Compound & Symmetry & Theory & Result \\
\hline
TiGaAl4 & Cmc21 & r²SCAN & mean atoms-in-molecules (AIM) basin volume for Ti 12.0 Å³; mean atoms-in-molecules (AIM) basin volume for Ga 20.4 Å³; mean atoms-in-molecules (AIM) basin volume for Al 15.6 Å³ \\
orthorhombic BaPd$_{2}$Ga$_{3}$ & Cmcm, #63 & r²SCAN & L* 80; CIELAB a* (+ red, − green) -2; CIELAB b* (+ yellow, − blue) 6; chroma C* 7 \\
tetragonal Mg$_{5}$Ga$_{4}$Bi & P4/mmm, #123 & r²SCAN & L* 90; CIELAB a* (+ red, − green) 15; CIELAB b* (+ yellow, − blue) 10; chroma C* 18 \\
monoclinic Sr$_{2}$Zn$_{2}$In & C2/c, #15 & r²SCAN & imaginary part of the interband dielectric function at 3 eV 6.1; imaginary part of the interband dielectric function at 5 eV 4.1 \\